Crystal	Space group	System	Method	Remark	Result
monoclinic Cd2Hg4Se3Te3	Cm, no. 8	indium atom occupying a mercury lattice site (next to 2 Se and 2 Te), 1 in 12	r2SCAN	-	unit-cell edge length a 7.800 Å; unit-cell parameter b 13.55 Å; lattice parameter c 7.826 Å; doped-site bond distance d_avg, averaged over the 4 nearest neighbours 2.741 Å; volume change per atom 0.607 %
YScInN3	P2/m	-	DD-RSH-CAM+SOC	-	theoretical maximum bandgap in the neighbourhood of the Fermi energy 2.355 eV; theoretical occupied-unoccupied gap 2.355 eV
tetragonal InAl2NP2	I-4m2, no. 119	(100) face, 3.7 Å film	HSE06	-	CBM depth below vacuum 3.5 eV
tetragonal CdSnWO6	P42nm, no. 102	-	HSE06	-	formation energy from the elements -1.7 eV/atom
tetragonal CCOC	I4/mmm, no. 139	(100) face, 3.8 Å film	r2SCAN	doubtful	workfunction 5.3 eV
PdAu2In6	Immm	-	PET-MAD-S 1.6 (machine-learned potential)	without LO-TO splitting	highest-frequency Γ mode without LO–TO splitting 150 cm⁻¹
monoclinic barium indium oxide	C2/m, no. 12	(001) face, 5.9 Å film	r²SCAN+D3(BJ)-ATM	-	CBM depth below vacuum 3.4 eV
Mg2Y3	P4/mmm	(101) surface, 10.9 Å film	BEEF-vdW	doubtful: it includes the strain energy of another functional's geometry	surface energy per unit area 1.0 J m-2
Hf2CoGe2	P4/mbm	-	PBEsol	-	density of electronic states g(E) within roughly 0.2 eV on either side of the Fermi level 0.498 states/eV per atom
orthorhombic HfAuN	Pmmn, no. 59	(100) face, 9.2 Å film	r²SCAN+SOC	-	density of electronic states g(E) within roughly 0.2 eV on either side of the Fermi level 0.210 states/eV per atom
trigonal CoPdNi4	P3m1, no. 156	(11-20) face, 5.1 Å film	AM05	-	magnetic moment 0.8 μB/atom
monoclinic ScMn4Al8	C2/m, no. 12	zinc atom occupying an aluminum lattice site (12-fold site), 1 in 16	r2SCAN	-	unit-cell edge length a 9.902 Å; unit-cell parameter b 8.674 Å; lattice parameter c 4.842 Å; doped-site bond distance d_avg, averaged over the 12 nearest neighbours 2.689 Å; volume change per atom -0.212 %